Q: What does PBEsol on HSE06 geometries give for a vacant N site next to B replacing Al in 2H-aluminium nitride (charge +2, spin 1/2, about Cs symmetry, nucleus: Al with 4 N at 1.88 to 1.91 Å, 3.0 Å from the atom with the most spin, mean of 2 alike)?
A: The ∫(ρ↑ − ρ↓) dV over the atom's Voronoi cell is 0.005 electrons.

Q: What does r2SCAN+rVV10 give for the clean Pd(111) surface after uptake of 11.4 Cl atoms/nm² (0.79 nm² cell) (remark: a rebuilt layer, which a real surface needn't reach; its electronic state is in doubt; r2SCAN+rVV10's magnetism here may be an artefact)?
A: The broken back-bond count per simulation cell is 16.

Q: What does r2SCAN+rVV10 give for a single P adatom on Zn(0001) (remark: this method missed its lab check on barriers)?
A: The lowest hopping diffusion barrier is 0.287 eV.

Q: What does PBEsol on r2SCAN geometries give for interstitial Rh in amorphous LaAlO3 (charge +1, mean over cells) (remark: not checked against measurements; a learned potential made the glass)?
A: The barrier for 10 Å migration out of its deepest site is 2.61 eV.

Task: estimate the r2SCAN+rVV10 result for a surface Ga atom (bonded to 3 As, and to O of the adsorbate; 0.6 Å below the adsorbate-free surface's top heavy atom) beside intact adsorbed HCOOH on clean (110)-oriented In0.5Ga0.5As surface (coverage 0.69 per nm²) (remark: the alloy is an ordered stand-in).
Answer: interatomic distance between bonded Ga and As atoms 2.46 Å and d(Ga–O_ads) 2.07 Å

Task: estimate the r2SCAN+rVV10 on rev-vdW-DF2 geometries result for an ordered monolayer of the sulfonic acid C10H5F17O3S (R-SO3H → RSO3* + ½ H2, R = 1H,1H,2H,2H-perfluorodecyl) on bare Ru(0001) surface (2.65 molecules per nm², 1 per cell) (remark: this kind of calculation missed its lab check; such changes were mostly too negative).
Answer: work function shift ΔΦ on coating -0.79 eV

Task: estimate the RPBE on rescaled r2SCAN geometries result for a free-standing 0.47 nm diameter [2-1-10] nanowire of tantalum heminitride (P-3m1) (4 atoms per repeat, as Ta2N2, 300 K, current along the wire) (remark: not checked against measurements; gapped, so only thermal carriers conduct and the value is very unsure).
Answer: conductance in the ballistic limit 0.651 G₀, conductance per unit cross-section in the ballistic limit 0.285 ×10¹⁵ S/m², ballistic conductance per unit area relative to bulk 0.420, σ/σ_bulk in the constant relaxation time approximation with τ = τ_bulk 0.152 and proportion of the ballistic conductance G_bal in the spin channel with the higher transmission 50 %

Q: What does DFT-HSE06 give for a vacant O site next to N replacing O in B1 magnesium monoxide (charge +2, spin 1/2, about C2 symmetry, nucleus: O with 6 Mg at 2.09 to 2.12 Å, 3.02 Å from the atom with the most spin, mean of 2 alike)?
A: The ¹⁷O hyperfine coupling (Axx + Ayy + Azz)/3 is -3.64 MHz, the anisotropic part b of the ¹⁷O hyperfine interaction (A∥ = a_iso + 2b) is -3.31 MHz, the ¹⁷O quadrupole coupling constant is -0.27 MHz, the quadrupolar asymmetry parameter ηQ is 0.35, the ∫(ρ↑ − ρ↓) dV over the atom's Voronoi cell is 0.017 electrons and the s-orbital spin population in the atom's PAW sphere is 0.001 electrons.

Task: estimate the HSE06 ΔSCF on r2SCAN geometries result for As on Ga's site next to S on As's site in zinc-blende GaAs (F-43m) (charge +1, atom: Ga with 1 S at 2.36 Å and 3 As at 2.42 to 2.46 Å, 2.4 Å from the defect) (remark: such values missed their lab check, which had only other elements; one k-point can split like atoms by about 0.3 eV).
Answer: Ga 2p BE shift vs. pristine crystal 0.45 eV

Q: What does DFT (LDA) give for silicon-doped wurtzite Al0.75Sc0.25N (6.25% of the cation sites) with 2.08% compensating cation vacancies ((0001) film at -2% biaxial strain, one quasi-random Al32Sc12Si3N48 cell, uniform polarization reversal through the layered hexagonal structure) (remark: not checked against measurements)?
A: The polarization switching barrier is 380.6 meV per formula unit, the reaction energy of polarization switching, E_final − E_initial, without dopant rearrangement is -2.8 meV per formula unit and the half the switched polarization along c is 128.3 μC cm⁻².

Task: estimate the DFT-r2SCAN result for W replacing Hf next to La replacing Zr in hafnium zirconate (Pc) (polar orthorhombic phase, Hf and Zr in alternate (001) planes, charge +1).
Answer: Bader partial charge q on one zirconium atom lying 3.1 Å from the defect center 2.67 e, Bader partial charge q on one oxygen atom lying 3.1 Å from the defect center -1.30 e, Bader partial charge q on one oxygen atom lying 3.2 Å from the defect center -1.34 e, Bader partial charge q on one oxygen atom lying 3.4 Å from the defect center -1.34 e, Bader partial charge q on one oxygen atom lying 3.5 Å from the defect center -1.30 e and Bader charge on a single O atom at 3.7 Å from the defect centre, the lower of 2 distinct values there -1.29 e

Q: What does LC-ωPBE-D3(BJ)/SMD//B3LYP-D4 give for Si–N bond cleavage in the silicon nitride cluster model Si(NHSiH3)2(NH2)-NH2 by HF with H3PO4 in aqueous solution (3 further explicit waters, etchant at 1 mol/L, its parts already together, associative path) (remark: this method missed its lab check; the change with temperature is unreliable; ωB97M-V's Si-N barriers are far below those from measured etch rates)?
A: The log10 of the Eyring rate constant per bond (s⁻¹) at 80 °C and 1 M preassociated etchant is 6.4 and the log10 of the Eyring rate constant per bond (s⁻¹) at 160 °C and 1 M preassociated etchant is 8.0.

Q: What does r2SCAN+rVV10 give for the band of the bend of OH bonded to two Hf (mixed with the Hf-O stretch of OH bonded to two Hf; the 6th highest in wavenumber of 6 such; one mode per cell) at the reacting site before the step O-H* + O-HfCl3* → (O)2HfCl2* + HCl (earlier: HfCl4 binds at O-H and loses Cl as HCl) on amorphous HfO2 with 6.7 OH per nm² (1.2 nm² cell) (remark: not checked against measurements; one small patch, and a learned potential made the glass)?
A: The IIR per cell (E ⊥ surface) is 19 km/mol.

Q: What does binary-encounter-Bethe (BEB) theory on G0W0 levels//ωB97X-D3(BJ) give for gaseous TiHCl (name: chlorohydridotitanium) (remark: not checked against measurements)?
A: The total electron impact ionisation cross-section at 70 eV is 8.47 Å², the total electron impact ionisation cross-section at 100 eV is 8.09 Å², the total electron impact ionisation cross-section at 200 eV is 6.31 Å², the total electron impact ionisation cross-section at 500 eV is 3.68 Å² and the total electron impact ionisation cross-section at 1000 eV is 2.23 Å².

Q: What does RPBE on r2SCAN geometries give for the recoil ejection of Br from the surface of β-Si3N4(0001) with 6.0 NH2 and 6.0 NH per nm², then modified (NH2 replaced by Br: 0.7 per nm²) (kick along the outward normal to the Br atom, which has 1 Br-Si bond to the surface and lies 0.28 Å below the highest atom, 1.50 nm² cell at 0 K) (remark: not checked against measurements)?
A: The unrelaxed removal energy of neutral Br (all atoms fixed) is 3.88 eV.

Task: estimate the DFT-r2SCAN result for the recoil ejection of O from the surface of initially bare cubic TaN(100), then modified (added O: 10.4 per nm²) (kick along the outward normal to the O atom, which has 2 O-Ta bonds to the surface and is outermost, 0.77 nm² cell at 0 K) (remark: not checked against measurements).
Answer: unrelaxed removal energy of neutral O (all atoms fixed) 8.77 eV

Task: estimate the DFT-r2SCAN result for O-vacancy defect near the interface of an amorphous La2O3 film on amorphous SiO2 (2.2 Å into the amorphous La2O3 from interface 2, at a site bonded to 4 La) (remark: one site in one model; a metastable level in HSE06; the glass itself may hold the carrier; not converged with the cell's size; a lower structure may be missing; the same calculation in HSE06 missed its lab check).
Answer: ε(+2/0) − E_VBM, a-La2O3 3.19 eV

Task: estimate the DFT-PBEsol result for the band of the Si-O stretch of O bonded to Hf and Si (mixed with the antisymmetric Hf-O stretch of O bonded to Hf and Si; the lower in wavenumber of 2 such; one mode per cell) at the reacting site before the step (O)2HfCl2* + H2O → (O)2HfCl(OH)* + HCl (earlier: HfCl4 binds at O-H and loses Cl as HCl, then the grafted group loses Cl as HCl to another O-H) on SiO2 (amorphous, surface OH: 4.1 nm⁻²) (1.5 nm² cell) (remark: not checked against measurements; one small patch, and a learned potential made the glass; rough, from few k-points).
Answer: infrared intensity per cell, sum of the two in-plane polarizations 1200 km/mol

Task: estimate the DFT-r2SCAN result for Be migration by the interstitial mechanism in theta-Al2O3 (C2/m) (path: the lowest for long-range travel along one line, charge +2) (remark: not checked against measurements).
Answer: migration energy barrier 0.85 eV

Q: What does DFT (LDA) give for polar orthorhombic (Pca21) Hf0.5Zr0.5O2 with Mg on 3.12% of the cation sites and compensating vacancies on 1.56% of the O sites ((001) film at +1% biaxial strain, one quasi-random Zr16Hf15MgO63 cell, uniform polarization reversal with oxygen crossing the cation planes, through Pbcm) (remark: the same calculation in r2SCAN+rVV10 missed its lab check; real films switch at far lower fields)?
A: The intrinsic coercive field from max. dE/dP along the path, forward switching is 16.0 MV/cm and the intrinsic Ec from the steepest slope of the path (backward) is 16.0 MV/cm.

Q: What does DD-RSH-CAM give for a K interstitial in hexagonal germanium(IV) oxide (remark: a lower state may be missing; this method missed its lab check on levels)?
A: The full width at half maximum of the emission band at room temperature for hole capture at charge 0 is 0.95 eV.

Task: estimate the DFT-r2SCAN result for the N self-interstitial next to Sc replacing Ga in wurtzite gallium mononitride (net spin 2 μB at charge +1 and 1 μB at charge 0) (remark: such values missed their lab check).
Answer: Franck–Condon energy EFC in final charge state +1, from the ground-state geometry of initial charge state 0 0.83 eV, Huang–Rhys factor for lattice relaxation after the charge-state change 0 → +1, evaluated in charge state +1 26, effective harmonic phonon energy of the q = +1 potential energy curve in the +1/0 configuration coordinate diagram 28 meV, Franck–Condon energy EFC in final charge state 0, from the ground-state geometry of initial charge state +1 1.09 eV, Huang–Rhys factor for lattice relaxation after the charge-state change +1 → 0, evaluated in charge state 0 23 and effective harmonic phonon energy of the q = 0 potential energy curve in the +1/0 configuration coordinate diagram 44 meV

Task: estimate the optB88-vdW on rev-vdW-DF2 geometries result for an ordered monolayer of the amine C18H39N (R-NH2 → RNH2*, R = octadecyl) on bare Al(111) surface (3.63 molecules per nm², 1 per cell) (remark: not checked against measurements; noisy by about 0.05 eV).
Answer: bare-substrate work function 4.22 eV

Q: What does PBE0-D3(BJ)/SMD//B3LYP-D4 with no outer waters give for the aqueous conversion of [Ce(NCS)(H2O)7]²⁺ (dodecahedral, doublet, ligand bound by 1 N) to [Ce(NCS)(H2O)8]²⁺ (capped square antiprismatic, doublet, ligand bound by 1 N) (balanced by liquid water; ligand, in any protonation state: thiocyanate) (remark: not checked against measurements)?
A: The ΔG⦵ at 25 °C is 5.7 kJ/mol.